Calculated properties

a-In-Zn-O (cation ratio In:Zn = 1:5) (no defects introduced) was studied in HSE06 ΔSCF on r2SCAN geometries (remark: such values missed their lab check; a learned potential made the glass), where its average over 6 quenched samples of the change in the mean O 1s less In 3d binding-energy difference relative to crystalline In2O3 equals -0.07 eV, its sample-minus-crystalline In2O3 shift in the mean O 1s − In 3d binding-energy difference, min over 6 quenched samples equals -0.16 eV, its change in mean BE difference (O 1s minus In 3d) relative to crystalline In2O3, upper extreme of 6 quenched samples equals 0.01 eV, its 1σ variation of the shift in mean ΔBE(O 1s − In 3d) across 6 quenched models equals 0.06 eV, its average over 6 quenched samples of the change in the mean O 1s less Zn 2p binding-energy difference relative to crystalline ZnO equals -0.42 eV and its sample-minus-crystalline ZnO shift in the mean O 1s − Zn 2p binding-energy difference, min over 6 quenched samples equals -0.54 eV.
Within r2SCAN ΔSCF, amorphous In-Ga-Zn oxide (In:Ga:Zn = 1:4:1) (defect-free, quenched sample 5) (remark: such values missed their lab check; a learned potential made the glass) is found to have an offset of the average oxygen 1s minus indium 3d binding-energy difference from the crystalline In2O3 value of 0.12 eV, a change in the average O 1s − Ga 2p binding energy difference relative to crystalline β-Ga2O3 of -0.25 eV and an offset of the average oxygen 1s minus zinc 2p binding-energy difference from the crystalline ZnO value of -0.21 eV.
Within r2SCAN ΔSCF, amorphous In-Zn oxide (In:Zn = 5:1) (defect-free, quenched sample 5) (remark: such values missed their lab check; a learned potential made the glass) is found to have an offset of the average oxygen 1s minus indium 3d binding-energy difference from the crystalline In2O3 value of -0.12 eV and an offset of the average oxygen 1s minus zinc 2p binding-energy difference from the crystalline ZnO value of -0.53 eV.
Within r2SCAN ΔSCF, amorphous In-Ga oxide (In:Ga = 1:1) (defect-free, quenched sample 8) (remark: such values missed their lab check; a learned potential made the glass) is found to have an offset of the average oxygen 1s minus indium 3d binding-energy difference from the crystalline In2O3 value of 0.18 eV and a change in the average O 1s − Ga 2p binding energy difference relative to crystalline β-Ga2O3 of -0.32 eV.